indium zinc oxide (amorphous, 2 In per 1 Zn), O atom (bonded to 2 In and 1 Zn; 3.59 Å from the defect) at an O vacancy with one H 4.4 Å away (charge -1; as H on metal; the missing O was bonded to 2 In and 2 Zn; the metals nearest to the vacant site are In at 1.8 Å, In at 2.0 Å, Zn at 2.2 Å, Zn at 3.2 Å and In at 3.5 Å) by HSE06 on r²SCAN geometries (remark: such values missed their lab check; a learned potential made the glass; the structure isn't a minimum in HSE06; it may ionize in a larger cell; metals trap two of the electrons, and in HSE06 such forms are almost never as stable as charge +1) → quadrupole coupling C_Q of ¹⁷O 5.36 MHz